Simulation summary

With PBE+D3, we obtain for a (10-10) slab of ordered Ga<sub>0.5</sub>Al<sub>0.5</sub> (R-3m) (10.1 Å film) (remark: doubtful: it includes the strain energy of another functional's geometry) a surface energy of 0.8 J/m2.

With MACE-MPA-0 (machine-learned potential), we obtain for a nanosheet of vanadium tin platinum sulfide VSn<sub>2</sub>PtS<sub>8</sub> (P2) (1 layer) (remark: doubtful: it includes the strain energy of another functional's geometry) an energy of formation of -0.4 eV/atom.

With DFT (PBE), we obtain for Al<sub>Ni</sub> (site 5 of 7) in MnFe<sub>2</sub>Pd<sub>2</sub>Ni<sub>7</sub> intermetallic (Pm) (7.14% Al) a lattice constant a of 5.223 Å, a lattice constant b of 3.588 Å, a lattice constant c of 8.234 Å, a mean distance from the doped site to its 12 nearest neighbours of 2.597 Å and a change in volume per atom of 0.981 %.

Calculations on As<sub>Al</sub>[0] in In<sub>3</sub>AlAsSb<sub>3</sub> (R3m) (32-atom cell) with BLYP yield a density of states within about 0.4 eV of the Fermi level of 0.482 states/eV per atom.

With DFT (r2SCAN), we obtain for a (11-20) slab of AlB2-type MgB<sub>2</sub> (P6/mmm) (6.2 Å film) a density of states within about 0.2 eV of the Fermi level of 0.295 states/eV per atom.

Calculations on a (11-20) slab of lithium arsenide Li<sub>3</sub>As (P6/mmm) (9.0 Å film) with DFT (PBE) yield an electron affinity of 2.9 eV.

With LDA (VWN), we obtain for a (111) slab of fluorite-type NiSi<sub>2</sub> (9.3 Å film) (remark: doubtful: it includes the strain energy of another functional's geometry) a surface energy of 1.3 J/m2.

Calculations on Fe8CN (Fm-3m) with MACE-MPA-0 (machine-learned potential) yield a shear modulus (Hill average) of 96.53 GPa, a Young's modulus (Hill average) of 253.4 GPa, a highest zone-centre vibration of the computed cell of 586.0 cm⁻¹, an energy of mixing from Fe4N and Fe4C in the Pm-3m structure of 19.41 meV/atom, a Poisson's ratio (Hill average) of 0.312 and a longitudinal speed of sound in a polycrystal of 6.955 km/s.

With PBE+D3(BJ), we obtain for a nanosheet of α-SnO (2 layers) a cleavage energy of 0.6 J/m2.

With DFT (r2SCAN), we obtain for a (10-10) slab of hcp Ru (P6<sub>3</sub>/mmc) (7.0 Å film) a density of states within about 0.2 eV of the Fermi level of 1.349 states/eV per atom.

Calculations on C<sub>Si</sub>[0] (site 1 of 3) in SnSi<sub>5</sub>C<sub>6</sub> (C2) (36-atom cell, from the pure elements) with PBEsol+D3 (remark: doubtful: it includes the strain energy of another functional's geometry) yield a defect formation energy of 4.1 eV.

With SevenNet-l3i5 (machine-learned potential), we obtain for the calcium gallium aluminum antimonide Ca<sub>3</sub>GaAl<sub>2</sub>Sb (Imm2) an energy of formation of -0.5 eV/atom.